Computed values

formula; symmetry; theory; lowest zone-center optical phonon frequency (negative if imaginary) [cm^-1]
ordered HgS0.5Se0.5; I-42d; DFT (PBEsol); 20.18
As6Ca3Hf2Y; C2/m; MACE-MPA-0 (machine-learned potential); 70.87
ordered Cd0.6Zn0.4Te; Cm; PET-OMAD-S (machine-learned potential); 35.34
LaPdGeN; P4/nmm; DFT (PBEsol); 95.99
ordered Hf0.8Zr0.2S0.8Se1.2; Cm; rVV10; 40.10
AuCl6CuRb2; I4/mmm; PET-OMat-S (machine-learned potential); 14.88
SrMgPt2Zn; I-4m2; PET-MAD-S 1.6 (machine-learned potential); 86.49
Ta3W3Mo; R3m; EAM (force field); 108.7